Q: What does rSCAN give for monoclinic CdAl4O7 (C2/c) ([100] axis strained by +2.4%, remaining dimensions unchanged)?
A: The electron band mass is 0.42 mₑ.

Q: What does r2SCAN+D3(BJ) give for monoclinic Bi5Sb3Se12 (Pm) (+1.8% [100]/[010] shear strain)?
A: The electron band mass is 0.36 mₑ.

Task: estimate the SCAN result for tetragonal Pb2HfTiO6 (P4/mmm) (6 GPa) (remark: doubtful).
Answer: electron band mass 0.77 mₑ

Q: What does BLYP give for tetragonal BaSrZr2O6 (P4/mmm)?
A: The electron band mass is 0.54 mₑ.